DFT results

VCo2B4(112) surface (Immm), spin-unpolarized
functional: r²SCAN
γ_surf: 2.6 J/m²

Ta5Ru(201) surface (C2/m)
functional: r²SCAN
γ_surf: 2.9 J/m²

beta-SrSi2(101) surface
functional: r²SCAN
γ_surf: 0.8 J/m²

ordered GeTe0.75S0.25(100) surface (Pmn21)
functional: r²SCAN
γ_surf: 0.1 J/m²

PdAl4Si(01-12) surface (R-3m)
functional: r²SCAN
γ_surf: 1.1 J/m²

Pt2Ge5 (C2/c), (20-1) surface
functional: LDA
γ_surf: 0.9 J/m²

ScC(112) surface (Pnma)
functional: r²SCAN
γ_surf: 1.7 J/m²

ScTeSe4(20-1) surface (C2/m)
functional: r2SCAN+rVV10
γ_surf: 0.2 J/m²